First-principles data

We ran r²SCAN on r²SCAN+rVV10 geometries on a surface Ru atom (bonded to 9 Ru, and to Cl and Al of the adsorbate; level with the adsorbate-free surface's top heavy atom) beside reacted AlMeCl2 (split into CH3AlCl (on Ru) and Cl (on Ru)) on clean Ru(0001) (adsorption density 0.99 nm⁻²) (remark: other products may be lower) and found that its Bader charge of Ru (ground state) is 0.06 e and its Bader charge of Ru (with the core hole, counting its charge) is -0.22 e.